Computed values

| compound | space group | case | theory | remark | result |
|---|---|---|---|---|---|
| P₄N₆O(0 1 0) | No. 58 | thickness t = 3.4 Å | HISS | - | theoretical bandgap energy 2.70 eV |
| CuAsO2 | - | neutral Cu vacancy in a sheet, 32-atom cell | DFT (PBEsol) | doubtful | work function Φ 5.08 eV |